DFT results

| Compound | Case | Method | Remark | Result |
|---|---|---|---|---|
| pristine AlN (10$\bar{1}$0) facet | surface Al atom (bonded to 3 N, and to N of the adsorbate; level with the adsorbate-free surface's top heavy atom; one of 3 alike) beside the adsorbed product of the step Ti(NMe2)4 → Ti(NMe2)3* + NMe2*, coverage 1.08 × 10¹⁴ cm⁻² | r²SCAN ΔSCF on r²SCAN+rVV10 geometries | its lab check passed, but had no case like this; the product may have lower forms | XPS chemical shift of Al 2p3/2 from the substrate component 0.36 eV; initial-state Al 2p3/2 chemical shift referenced to the substrate signal 0.36 eV; final-state component of the Al 2p3/2 CLS (referenced to the substrate line) 0.00 eV |
| hydroxyl-terminated α-Al$_{2}$O$_{3}$(0001) at a bridging OH coverage of 15.3 nm⁻² | Al atom (in C2H5Al; bonded to 2 C, and to 2 O of the surface) of the adsorbed product of the step O-AlMe2* + O → O-AlMe(CH2)* + OH (earlier: AlMe3 monomer binds at O-H and loses Me as CH4), coverage 0.73 × 10¹⁴ cm⁻² | HSE06 ΔSCF on r²SCAN+rVV10 geometries | not checked against measurements; the product may have lower forms | XPS chemical shift of Al 2p3/2 with respect to Al bound to 3 C in gaseous trimethylaluminium -2.10 eV |